DFT results

glassy hafnium titanium oxide (Hf0.71Ti0.29O2) | r²SCAN+rVV10 (remark: a learned potential made the glass) | ρ: 7.995 g/cc | Young's modulus: 139 GPa | mean cationic coordination number ⟨CN⟩: 6.23 | mean nearest-neighbour bond distance: 2.062 Å | energy of formation from the elements: -3.61 eV/atom
glassy hafnium aluminum titanium oxide (Hf0.81Al0.13Ti0.06O1.935) | r²SCAN+rVV10 (remark: a learned potential made the glass) | ρ: 8.675 g/cc | Young's modulus: 161 GPa | mean cationic coordination number ⟨CN⟩: 6.17 | mean nearest-neighbour bond distance: 2.068 Å | energy of formation from the elements: -3.65 eV/atom
glassy indium tin hafnium zinc oxide (Sn/(In+Sn+Hf+Zn) = 0.28, Hf/(In+Sn+Hf+Zn) = 0.15, Zn/(In+Sn+Hf+Zn) = 0.14) | r2SCAN meta-GGA (remark: a learned potential made the glass) | dielectric constant κ (static): 15.2
glassy titanium germanium aluminum tellurium oxide (Ti/(Ti+Ge+Al+Te) = 0.25, Ge/(Ti+Ge+Al+Te) = 0.13, Al/(Ti+Ge+Al+Te) = 0.05) | r²SCAN with HSE06's shift (remark: a learned potential made the glass) | calculated Tauc gap energy ET: 3.70 eV | real part of the refractive index at 633 nm: 2.133
amorphous Ge37Sb7S43Se13 | r²SCAN with HSE06's shift (remark: a learned potential made the glass; this method failed a lab check: Tauc gap, between like materials) | calculated Tauc gap energy ET: 1.35 eV
glassy SiAlON (24.1 at.% Si, 12.4 at.% Al, 56.5 at.% O and 7 at.% N) | r²SCAN with HSE06's shift (remark: a learned potential made the glass) | calculated Tauc gap energy ET: 5.92 eV | real part of the refractive index at 633 nm: 1.587
amorphous Ge40Ti37Nb23 oxide | r2SCAN meta-GGA (remark: a learned potential made the glass) | dielectric constant κ (static): 15.4
glassy indium germanium zinc oxide (Ge/(In+Ge+Zn) = 0.22, Zn/(In+Ge+Zn) = 0.13) | r²SCAN+rVV10 (remark: a learned potential made the glass) | ρ: 6.205 g/cc | Young's modulus: 103 GPa | mean cationic coordination number ⟨CN⟩: 5.24 | mean nearest-neighbour bond distance: 2.073 Å | energy of formation from the elements: -1.76 eV/atom